Simulation summary

formula, case, theory, remark, C_Q(²H) [MHz], electric field gradient asymmetry parameter
amorphous form of InGaZnO₄, "H atom (of a hydroxyl; nearest O at 0.983 and 1.71 Å; its O has Ga at 1.92 Å (which has 5 O), Zn at 1.98 Å (5 O)) at interstitial H (charge -1; as a hydroxyl; nearest metals Ga at 2.4 Å, Ga at 2.4 Å, Zn at 2.6 Å, Zn at 3.1 Å and Zn at 3.1 Å)", HSE06 on r²SCAN geometries, "such values missed their lab check, which had only other elements; a learned potential made the glass; metals trap two of the electrons, and in HSE06 such forms are almost never as stable as charge +1; includes a lasting rearrangement of the glass", 0.230, 0.07